{"formula": "polar orthorhombic (Pca21) Hf0.5Zr0.5O2 with Ge on 6.25% of the cation sites", "case": "clamped to the polar phase's (001) plane at +1% biaxial strain, in its own lowest orientation, one quasi-random Hf15Zr15Ge2O64 cell", "xc": "r²SCAN+rVV10", "volume per cation site [Å3]": 33.74, "in-plane film stress, averaged over the two in-plane directions (tensile > 0) [GPa]": 2.1}
{"formula": "ZrO2:(Y,Nb) in the polar Pca2₁ phase, on 6.25% and 6.25% of cation sites respectively", "case": "(001) epitaxial film, -2% biaxial strain, alloy modeled by one Zr28Y2Nb2O64 SQS, polarization reversal of 32 formula units along the lowest path found without constraints", "xc": "r²SCAN+rVV10", "volume per cation at the transition state [Å3]": 33.18, "calculated bandgap (at the transition state) [eV]": 3.61}